First-principles data

When the (110) face of MnCu3Al4 in #123 (8.2 Å slab) is calculated with SevenNet-l3i5 (machine-learned potential), the surface energy γ is 1.32 J/m2. We ran BEEF-vdW on the (101) face of Zr4Ag in #87 (3.6 Å slab) (remark: doubtful: it includes the strain energy of another functional's geometry) and found that its surface energy γ is 1.77 J/m2. We ran DFT-PBEsol on the (11-20) face of MgPb3S4 in #166 (8.1 Å slab) and found that its surface energy γ is 0.37 J/m2. We ran TM on the (11-20) surface of Au in Fm-3m (10.3 Å film) (remark: doubtful: it includes the strain energy of another functional's geometry) and found that its surface energy γ is 1.47 J/m2. In the lab, Au (Fm-3m) shows a mean surface energy of 1.4 J/m² (solid-vapor).